First-principles data

compound; case; method; remark; result
bare Nb(110); ordered monolayer of the carboxylic acid C9H18O2 (R-COOH → RCOO* + ½ H2, R = octyl), 5.21 molecules per nm², 2 per cell; r²SCAN+rVV10 on rev-vdW-DF2 geometries; "this kind of calculation missed its lab check; such changes were mostly too negative; a carboxylate has bent over, and binds through its carbon too"; work function shift ΔΦ on coating -1.29 eV
bare MgO(100); ordered monolayer of the sulfonic acid C8H18O3S (R-SO3H → RSO3* + H*, R = octyl, H* on a surface anion), 4.55 molecules per nm², 2 per cell; r²SCAN+rVV10 on rev-vdW-DF2 geometries; "this kind of calculation missed its lab check; such changes were mostly too negative"; work function change upon coating (vacuum level shift, no band bending) 1.45 eV